DFT results

An O atom (in C6H15O3Si; bonded to C and Si; one of 2 alike) of reacted Si(OEt)4 (split into C6H15O3Si (on O and Zn) and C2H5O (on Zn)) on pristine am-InGaZnO4 surface (adsorbate coverage of 0.86 per nm²) was studied in PBEsol ΔSCF on r2SCAN+rVV10 geometries (remark: its lab check passed, but had no case like this; one small patch, and a learned potential made the glass; other products may be lower), where its core-level O 1s binding energy (from the vacuum level of the adsorbate-free surface, calibrated to one measured line) equals 538.32 eV and its core-level O 1s binding-energy shift (relative to the substrate's own line) equals 2.23 eV.
Within PBEsol ΔSCF on r2SCAN+rVV10 geometries, an O atom (in Cl2HHfO; bonded to H and Hf, and to Hf of the surface) of the adsorbed product of the step O-HfCl3* + H2O → O-HfCl2(OH)* + HCl (earlier: HfCl4 binds at O-H and loses Cl as HCl) on hydroxylated monoclinic HfO2(-111), with 2.3 terminal OH and 2.3 bridging OH per nm² (coverage 0.76 per nm²) (remark: its lab check passed, but had no case like this; the product may have lower forms) is found to have a core-level O 1s binding energy (from the vacuum level of the adsorbate-free surface, calibrated to one measured line) of 536.90 eV and a core-level O 1s binding-energy shift (relative to the substrate's own line) of 1.55 eV.
Within HSE06 ΔSCF on r2SCAN+rVV10 geometries, a surface O atom (bonded to 3 La, and to Mo of the adsorbate; 0.7 Å below the adsorbate-free surface's top heavy atom) beside the adsorbed product of the step O-H* + MoO2Cl2 → O-MoO2Cl* + HCl on (0001) face of hexagonal-phase La2O3 after hydroxylation, with OH at an areal density of 10.0 nm⁻² (adsorbate coverage of 0.83 per nm²) (remark: its lab check passed, but had no case like this; one of several forms of this termination; the surface is metastable, as it has a lower form; the product may have lower forms; a little less sure, as it converged slowly) is found to have a core-level O 1s binding energy (from the vacuum level of the adsorbate-free surface, calibrated to one measured line) of 534.08 eV.
A surface O atom (bonded to Si, and to Zr of the adsorbate; 0.5 Å below the adsorbate-free surface's top heavy atom; one of 3 alike) beside the adsorbed product of the step O-H* + (O)2ZrCl2* → (O)3ZrCl* + HCl (earlier: ZrCl4 binds at O-H and loses Cl as HCl, then the grafted group loses Cl as HCl to another O-H) on amorphous SiO2 with 4.1 OH per nm² (coverage 0.69 per nm²) was studied in PBEsol ΔSCF on r2SCAN+rVV10 geometries (remark: its lab check passed, but had no case like this; one small patch, and a learned potential made the glass; the surface is metastable, as it has a lower form; the product may have lower forms), where its core-level O 1s binding energy (from the vacuum level of the adsorbate-free surface, calibrated to one measured line) equals 537.32 eV and its core-level O 1s binding-energy shift (relative to the substrate's own line) equals -0.84 eV.